Formula, Space group, Functional, Remark, Result
ZrSn5N8, R-3m, r²SCAN, -, theoretical smallest direct gap 1.104 eV
Y6BiO12, R-3, MACE-MPA-0 (machine-learned potential), without LO-TO splitting, highest zone-center phonon 601 cm⁻¹